Calculated properties

Task: estimate the SCAN result for rock-salt calcium sulfide (space group Fm-3m).
Answer: CBM effective mass 0.43 m_0

Q: What does r²SCAN give for Al4InGaP4As2 (space group Cm) (+1.5% uniaxial strain along [001])?
A: The CBM effective mass is 0.34 m_0.

Task: estimate the GGA-PBEsol result for HgZnSSe (space group R3m) (remark: doubtful: the gap is so narrow that the bands may be inverted).
Answer: CBM effective mass 0.03 m_0

Q: What does r²SCAN give for Pb4Mg2Se5Te (space group P-3m1) (+1.2% biaxial strain in the (11-20) plane)?
A: The CBM effective mass is 0.27 m_0.

Task: estimate the MVS result for SiC (space group P3m1) (+2.25% shear strain between [11-20] and [0001]).
Answer: CBM effective mass 0.35 m_0
In the lab, unstrained SiC (alpha, wurtzite, P63mc) shows an electron mass of 0.6 m_e (300 K).

Task: estimate the r²SCAN result for Ga4Al3P3As4 (space group Imm2).
Answer: CBM effective mass 0.30 m_0

Q: What does HSE give for MgCdZn4Se6 (space group P3m1) (-1.5% uniaxial strain along [1-100])?
A: The CBM effective mass is 0.14 m_0.

Q: What does GGA-PBEsol give for Al4GaP5 (space group I-4) (on the lattice of Al4GaAs5) (remark: doubtful)?
A: The CBM effective mass is 0.35 m_0.

Q: What does r²SCAN+D3(BJ) give for C6H6AlIO2 (space group P-1) (remark: doubtful)?
A: The CBM effective mass is 4.32 m_0.

Q: What does rev-vdW-DF2 give for magnesium zirconate (space group P4mm)?
A: The CBM effective mass is 0.44 m_0.

Task: estimate the rVV10 result for InAl3STe5 (space group Cm) (remark: doubtful).
Answer: CBM effective mass 0.31 m_0

Q: What does DFT-LDA give for C12H16ZnN2S8 (space group C2/m)?
A: The CBM effective mass is 2.04 m_0.

Task: estimate the WC result for Ca6HfS8 (space group Fm-3m) (-3% uniaxial strain along [111]).
Answer: CBM effective mass 0.51 m_0

Q: What does revTPSS give for KTlCdSnSe4 (space group I222)?
A: The CBM effective mass is 0.46 m_0.

Task: estimate the mTASK result for Y3O4Br (space group P4/mmm).
Answer: CBM effective mass 1.02 m_0

Task: estimate the HISS result for ZrMnIrGe (space group F-43m).
Answer: CBM effective mass 0.67 m_0

Task: estimate the LAK result for B5P2AsSb2 (space group P1) (P1 order with 56% unlike pairs).
Answer: CBM effective mass 0.30 m_0

Q: What does GGA-PBEsol give for magnesium metagermanate ilmenite (-1.5% uniaxial strain along [1-100], other dimensions held)?
A: The CBM effective mass is 0.34 m_0.

Task: estimate the r²SCAN result for LiCd2InSe4 (space group I-42m) (+3% biaxial strain in the (001) plane).
Answer: CBM effective mass 0.16 m_0

Task: estimate the r²SCAN result for InSc2Al4N7 (space group R3m) (+2% biaxial strain in the (0001) plane, other dimensions held).
Answer: CBM effective mass 0.37 m_0

Q: What does GGA-PBEsol give for SrAl2SnO6 (space group R32)?
A: The CBM effective mass is 0.26 m_0.

Task: estimate the SCAN+rVV10 result for Sc2AlGaN4 (space group Pm) (at 20 GPa).
Answer: CBM effective mass 0.60 m_0

Task: estimate the r²SCAN result for TiSn3S6Se2 (space group C2).
Answer: CBM effective mass 0.47 m_0

Q: What does TPSS give for KLaTi2O6 (space group Amm2) (on the lattice of KLaHf2O6)?
A: The CBM effective mass is 2.14 m_0.